{"formula": "amorphous InGaZnO4 (cooled at 270 K/ps)", "case": "Zn atom (neighbours O at 1.83, 1.86 and 2.00 Å; nearest metal Ga at 3.02 Å; 4.0 Å from the defect) at an O vacancy (charge +1; the missing O was bonded to 1 Ga and 2 Zn; nearest metals Ga at 1.6 Å, Zn at 2.0 Å, Zn at 2.4 Å, Ga at 2.7 Å and Ga at 2.7 Å)", "xc": "LAK on r2SCAN geometries", "remark": "not checked against measurements; a learned potential made the glass; the isotropic part lacks core polarization; this form is never the stable one in HSE06", "⁶⁷Zn isotropic hf coupling [MHz]": 21.1, "⁶⁷Zn hyperfine principal value (smallest in magnitude) [MHz]": 20.6, "principal ⁶⁷Zn hyperfine coupling constant of intermediate magnitude [MHz]": 20.9, "⁶⁷Zn hyperfine coupling Azz (largest-magnitude principal value) [MHz]": 21.8}
{"formula": "methylated amorphous SiO2 (a model of SiOCH), with 2.8 Si-CH3 and 1.4 OH per nm²", "case": "inhibitor layer of (dimethylamino)trimethylsilane (bound by SiMe3(NMe2) + H* → SiC3H9* + C2H7N), 1.45 nm² cell", "xc": "r2SCAN+rVV10", "remark": "this method missed its lab check on layers' densities and losses; another form might fill its gaps; one patch of a glass that a learned potential made; the slab may have a lower form", "saturation uptake per unit area, until sites run out or further molecules gain over 0.5 eV less than the first [molecules per nm²]": 0.7}